{"compound": "TaSe2F", "space_group": "Imma", "method": "mBEEF", "ΔHf [eV atom⁻¹]": -1.06}